Simulation summary

| compound | functional | result |
|---|---|---|
| PtO2 on HfS3 | HSE06 with r2SCAN's spin-orbit shift | calculated band gap E_g of HfS₃ 1.937 eV; calculated band gap E_g of PtO₂ 3.429 eV |
| PbHfₓGe₁₋ₓO₃ (x = 0.5)/BiScO₃ heterojunction on a (001) NdScO₃ substrate | a dielectric-dependent hybrid+SOC | valence band offset (PbHf₀.₅Ge₀.₅O₃ relative to BiScO₃) -0.012 eV; calculated band gap E_g of PbHf₀.₅Ge₀.₅O₃ 3.257 eV; calculated band gap E_g of BiScO₃ 3.494 eV |